| crystal | system | method | remark | energy difference between heaped or upright and flat-lying structures (former minus latter) [eV] |
|---|---|---|---|---|
| a 5-atom Pd cluster on Rh(111) | unreacted with the surface | RPBE | the same calculation in r2SCAN+rVV10 missed its lab check | 0.83 |
| Re4 cluster on Pt(111) | no reaction with the surface | RPBE | the same calculation in r2SCAN+rVV10 missed its lab check | 0.79 |
| a 4-atom Nb cluster on α-cristobalite SiO2(101) with 4.9 single silanols per nm² | unreacted with the surface | DFT-PBEsol | the same calculation in r2SCAN+rVV10 missed its lab check; may include a change of the surface itself; rests on an intact structure that is metastable against reacting with the surface; a lower structure may have been missed; the heaped form may be barely stable, or a saddle | 0.49 |
| adsorbed niobium cluster of 6 atoms on clean GaAs(110) | no reaction with the surface | DFT-PBEsol | the same calculation in r2SCAN+rVV10 missed its lab check; an atom lies within the surface; a larger cell may hold a lower, longer shape; rests on an intact structure that is metastable against reacting with the surface; the flat form isn't level | -1.80 |
| a 5-atom Nb cluster on TiN(111), with a full layer of O in the places of the next N | unreacted with the surface | DFT-PBEsol | the same calculation in r2SCAN+rVV10 missed its lab check; a larger cell may hold a lower, longer shape; an idealized termination; the flat form isn't level | -0.88 |
| Mg6 cluster on Ir(111) | no reaction with the surface | r2SCAN+rVV10 | this method missed its lab check | 1.37 |
| Mn4 on S-deficient monolayer MoS₂ (freestanding, one S vacancy per 16 top S sites) | no reaction with the surface | r2SCAN+rVV10 | this method missed its lab check; its magnetic state differs between methods; the flat form isn't level | 0.09 |
| adsorbed tin cluster of 3 atoms on clean NiAl(110) | no reaction with the surface | RPBE | the same calculation in r2SCAN+rVV10 missed its lab check | 1.23 |
| 6-atom Pd nanocluster on the clean (10-10) face of wurtzite-type ZnO | no reaction with the surface | HSE06+D3(BJ)//r2SCAN+rVV10 | the same calculation in r2SCAN+rVV10 missed its lab check | -0.34 |
| adsorbed Co 6-mer on clean rutile-type TiO₂(110) | no reaction with the surface | DFT-PBEsol | the same calculation in r2SCAN+rVV10 missed its lab check; depends on the slab's thickness | -0.68 |
| a 3-atom Ta cluster on monolayer MoTe2 | unreacted with the surface | r2SCAN+rVV10 | this method missed its lab check; rests on an intact structure that is metastable against reacting with the surface; the program warned about an electronic state | 0.99 |
| a 4-atom Zn cluster on Cu(111) | unreacted with the surface | r2SCAN+rVV10 | this method missed its lab check; a larger cell may hold a lower, longer shape | 0.35 |
| Fe5 cluster on Ta(110) | no reaction with the surface | r2SCAN+rVV10 | this method missed its lab check | 1.17 |
| Fe 6-mer on clean Si(100) reconstructed p(2×2) with buckled dimers | no reaction with the surface | HSE06+D3(BJ)//r2SCAN+rVV10 | the same calculation in r2SCAN+rVV10 missed its lab check; an atom lies within the surface; the lowest form lies wholly beneath the top layer; another search's cluster is lower in this method; a larger cell may hold a lower, longer shape; the program warned about an electronic state; its magnetic state differs between methods; the flat form isn't level | 0.16 |
| Sn_3 adsorbed on a 2D h-BN monolayer | no reaction with the surface | r2SCAN+rVV10 | this method missed its lab check | 0.10 |
| 5-atom Mg cluster on hydroxylated monoclinic HfO₂(-111), with 2.3 terminal OH and 2.3 bridging OH per nm² | no reaction with the surface | r2SCAN+rVV10 | this method missed its lab check | -0.03 |